monoclinic HfO₂ (P2₁/c), Sc on the Hf site next to Cu at an interstitial site, charge state 0 | r²SCAN | Q_O (Bader, single atom at r = 3.2 Å from the defect centre) -1.36 e | avg. Bader charge (2 Hf sites, 3.4 Å from defect center) 2.64 e | Q_O (Bader, single atom at r = 3.6 Å from the defect centre) -1.37 e | Q_Hf (Bader, single atom at r = 3.7 Å from the defect centre) 2.61 e | Q_Hf (Bader, single atom at r = 3.9 Å from the defect centre) 2.66 e | Q_O (Bader, single atom at r = 5.4 Å from the defect centre) -1.35 e